Q: What does rev-vdW-DF2//r²SCAN+rVV10 give for HBr adsorbed on low-cristobalite SiO2(101) with a surface Si–H density of 4.9 nm⁻² (coverage 0.61 per nm², intact) (remark: not checked against measurements)?
A: The adsorption energy (negative if bound) is -0.22 eV.

Task: estimate the r²SCAN+rVV10//rev-vdW-DF2 result for adsorbed RhF6 on RhAl(110) (mixed Al/Rh termination, F precoverage 9.9 nm⁻²) (1.01 nm² cell) (remark: the same calculation in rev-vdW-DF2 missed its lab check on clean surfaces; the surface itself rearranges; the layer rearranges into a lower form than its reference; an adsorbed state may be short-lived; it may split as it lands; the layer has a lower arrangement that the search missed; the search may have missed a lower arrangement of the layer; may include a further rebuilding of the surface).
Answer: adsorption energy E_ads (negative = bound) -8.29 eV

Task: estimate the r²SCAN+rVV10//rev-vdW-DF2 result for MoO2(acac)2 on O-precovered Mo(110) (9.1 O per nm²) (1.75 nm² cell, acac: acetylacetonate) (remark: the same calculation in rev-vdW-DF2 missed its lab check on clean surfaces).
Answer: adsorption energy E_ads (negative = bound) -5.72 eV

Task: estimate the rev-vdW-DF2 result for Ru(acetylacetonato)3 on (0001)-oriented Ru with predeposited Si at an areal density of 15.7 atoms/nm² (1.59 nm² cell, acac: acetylacetonate) (remark: this method missed its lab check on clean surfaces; the search may have missed a lower arrangement of the layer).
Answer: adsorption energy E_ads (negative = bound) -1.18 eV

Q: What does ωB97M-V//r²SCAN+rVV10 give for atomic N adsorbed on GaN(10-10), with one F on each top Ga and one H on each top N (coverage 1.01 per nm²) (remark: not checked against measurements; at best metastable, as a reacted form is lower in r2SCAN+rVV10; a bond of the surface opens)?
A: The adsorption energy (negative if bound) is -0.84 eV and the E(adsorbate/surface) − E(surface) − ½E(N2) is 4.17 eV.

Task: estimate the RPBE//rev-vdW-DF2 result for cyclo[CH(CH2CH3)CH2CH2CH2CH2] adsorbed on Al-terminated Ni2Al3(10-11) (remark: the same calculation in rev-vdW-DF2 missed its lab check).
Answer: adsorption energy E_ads (negative = bound) 0.23 eV and formation energy (reference species: CH4(g), H2(g)) 5.90 eV

Task: estimate the rev-vdW-DF2//r²SCAN+rVV10 result for Al(NMe2)3 adsorbed on bare monoclinic ZrO2(-111) (coverage 0.75 per nm², intact) (remark: not checked against measurements; counts from the monomer, though the vapour can be largely dimers).
Answer: adsorption energy (negative if bound) -3.54 eV

Task: estimate the ωB97M-V//r²SCAN+rVV10 result for SiHMe3 adsorbed on hydroxylated monoclinic HfO2(001), with 7.6 bridging OH per nm² (coverage 0.95 per nm², intact) (remark: not checked against measurements).
Answer: adsorption energy (negative if bound) -0.73 eV

Q: What does RPBE//rev-vdW-DF2 give for I* on Rh(111) with 9.9 pre-adsorbed CO* per nm² (1.01 nm² cell) (remark: the same calculation in rev-vdW-DF2 missed its lab check on clean surfaces)?
A: The adsorption energy E_ads (negative = bound) is -1.25 eV and the shift in adsorption energy vs. the clean surface (positive if weaker) is 1.39 eV.

Q: What does RPBE//rev-vdW-DF2 give for HI(ads) on Si-terminated t-WSi2(112) (Cl precoverage = 4.8 nm⁻²) (1.24 nm² cell) (remark: the same calculation in rev-vdW-DF2 missed its lab check on clean surfaces)?
A: The adsorption energy E_ads (negative = bound) is 0.49 eV.

Task: estimate the RPBE//rev-vdW-DF2 result for CH3CH(CH3)NH2 adsorbate on NiAl(100), Al-terminated (remark: the same calculation in rev-vdW-DF2 missed its lab check).
Answer: adsorption energy E_ads (negative = bound) -0.82 eV and energy of formation from CH4(g), NH3(g) and H2(g) 1.74 eV

Task: estimate the RPBE//rev-vdW-DF2 result for Si2Cl6 adsorbed on the CH3-precovered Si-terminated TaSi2(10-12) surface (6.5 CH3/nm²) (1.53 nm² cell) (remark: the same calculation in rev-vdW-DF2 missed its lab check on clean surfaces; the surface itself rearranges).
Answer: adsorption energy E_ads (negative = bound) 0.41 eV and shift in adsorption energy vs. the clean surface (positive if weaker) -0.01 eV

Q: What does RPBE-D3//r²SCAN+rVV10 give for dicobalt hexacarbonyl tert-butylacetylene adsorbed on hydroxylated hexagonal La2O3(0001), with 10.0 OH per nm² (coverage 0.83 per nm², intact) (remark: not checked against measurements; one of several forms of this termination; the surface is metastable, as it has a lower form; a bond of the surface opens)?
A: The adsorption energy (negative if bound) is -1.23 eV.

Q: What does HSE06-D3//r²SCAN+rVV10 give for BF3 adsorbed on a bare InP(110) slab (coverage 0.68 per nm², intact) (remark: the same calculation in r2SCAN+rVV10 missed its lab check)?
A: The adsorption energy (negative if bound) is -0.76 eV.

Task: estimate the optB88-vdW//rev-vdW-DF2 result for Ir(EtCp)(CO)2 adsorbed on Ir(111) precovered with 5.6 CO per nm² (1.61 nm² cell) (remark: the same calculation in rev-vdW-DF2 missed its lab check on clean surfaces).
Answer: adsorption energy E_ads (negative = bound) -2.71 eV

Q: What does ωB97M-V//r²SCAN+rVV10 give for SiH2(NHtBu)2 adsorbed on hydroxylated bixbyite In2O3(111), with 3.4 bridging OH per nm² (coverage 0.56 per nm², intact) (remark: not checked against measurements; at best metastable, as a reacted form is lower in r2SCAN+rVV10)?
A: The adsorption energy (negative if bound) is -1.94 eV.